Rh4O3 (R32, no. 155) by r2SCAN meta-GGA -> cell volume per atom 11.6 Å³/atom
CoFeTi2Si (P1, no. 1) by r2SCAN meta-GGA -> theoretical density 6.08 g cm⁻³, energy relative to the most stable decomposition products 77 meV atom⁻¹, energy of cohesion 5.19 eV atom⁻¹, DOS at EF 0.69 per eV per atom
Cs4CaI6 (R-3c) by r2SCAN meta-GGA -> theoretical density 3.87 g cm⁻³, energy of cohesion 2.95 eV atom⁻¹
YBiCo2Se5 (Pm) by r²SCAN+rVV10 -> magnetization M 0.00 Bohr magnetons per atom
CoFeMn2 (C2/m, no. 12) by r2SCAN meta-GGA -> cell volume per atom 12.4 Å³/atom
PtBaAs2O5 (Pnma, no. 62) by r2SCAN meta-GGA -> formation enthalpy -1.74 eV atom⁻¹
In4Cd3Se9(42-3) slab (C2, no. 5) by r²SCAN+rVV10 -> surface energy 0.58 J m-2
NiRb2As2 (Cmcm, no. 63) by r2SCAN meta-GGA -> magnetization M 0.00 Bohr magnetons per atom